DFT results

tetragonal YZr3 (#123) by r2SCAN+SOC -> formation energy 0.1 eV per atom
hexagonal KInSi (#187) by PBEsol -> formation energy 0.0 eV per atom